Computed values

Q: What does RPBE//rev-vdW-DF2 give for Co(acac)3 adsorbed on Si-terminated CoSi2(111) precovered with 2.0 acac per nm² (1.49 nm² cell, acac: acetylacetonate) (remark: the same calculation in rev-vdW-DF2 missed its lab check on clean surfaces)?
A: The Ead (negative = bound) is 0.56 eV.

Q: What does HSE06 give for a Pt atom occupying a Hf lattice site (Pt_Hf) in HfZrO4 in Pc (polar orthorhombic phase, Hf and Zr in alternate (001) planes, charge -3, spin 1/2, about C1 symmetry, nucleus: Hf with 7 O at 1.99 to 2.29 Å, 3.21 Å from the atom with the most spin) (remark: this charge is never the stable one)?
A: The spin density integrated over the atom's Voronoi cell is -0.005 electrons and the d contribution to the site's PAW-sphere spin magnetisation is -0.005 electrons.